[HSE] BiInMnZr₃Hf₃ in P6̄, (1,1) superlattice (remark: doubtful: it includes the strain energy of another functional's geometry): energy of formation = 0.0 eV/atom
[r²SCAN] In₂AgCuTe₄ in Pm, (2,2) superlattice: density = 5.840 g/cm³, mean distance to the nearest neighbour = 2.696 Å, lattice constant a = 9.007 Å, lattice constant b = 4.521 Å, lattice constant c = 12.73 Å, β of the conventional cell = 90.22 °